DFT results

We ran r2SCAN+SOC on the (100) facet of Rh₂Si₂Th (space group I4/mmm) (6.1 Å thick) and found that its density of states within about 0.2 eV of the Fermi level is 0.728 states/eV per atom. We ran LDA on the (100) surface of ZrO2 (space group Pca21) (8.0 Å film) (remark: doubtful) and found that its surface energy is 1.7 J/m2. Experiment gives ZrO2 (monoclinic, P21/c) a mean surface energy of 2.9 J/m² (surface enthalpy, hydrated surface, averaged over facets, calorimetry on nanoparticles). We ran GGA-PBE on a hafnium-for-scandium substitution (site 1 of 2) in InN₆Sc₂Y₃ (space group P3m1) (1/6 substitution) and found that its calculated widest gap near the Fermi level is 0.402 eV and its calculated gap between filled and empty levels is 0.000 eV. When the (11-20) surface of LuScPCl (space group R3m) (3.8 Å film) is calculated with GGA-PBEsol, the surface energy is 1.1 J/m2. When GeMoSi₅W₂ (space group C2) is calculated with LDA, the mean distance from Si to its 10 nearest neighbours is 2.610 Å and the mean distance from Ge to its 10 nearest neighbours is 2.622 Å. We ran GGA-PBEsol on CrCuF₄ (space group Cmmm) and found that its formation energy is -2.1 eV/atom. When a 2D form of AsBiSeTe₂ (space group R3m) (number of layers: 1) is calculated with PBE+D3(BJ), the mean distance to the nearest neighbour is 2.906 Å, the height between the outermost atoms is 6.965 Å and the lattice constant a is 4.087 Å. When a niobium-for-hafnium substitution (site 2 of 2) in Hf₂S₃Se₃Zr (space group P3m1) (Nb doping level: 12.5%) is calculated with SCAN, the net spin moment of the cell is 1 μB and the largest spin moment on one atom is 0.667 μB.